Crystal & Space group & Case & Method & Magnetic moment of W [μB] \\
\hline
Mo & Im-3m & foreign W atom on the (110) crystal face, W adsorbed on the terrace of unreconstructed stepped (5 4 -1), with 11.5 Å terraces and step edges parallel to [1-11], one adatom every 8.1 Å along the step direction & RPBE on rescaled PBEsol geometries & 0.0 \\
Cu & Fm-3m & foreign W atom on the (111) crystal face, surface: vicinal (332) (unreconstructed), step: B (close-packed, triangular microfacet), terrace width: 11.7 Å, line density: 1 W/7.6 Å of step, site: substitutional W_Cu (top layer, step foot) & r²SCAN+rVV10 on rescaled PBEsol geometries & 0.0 \\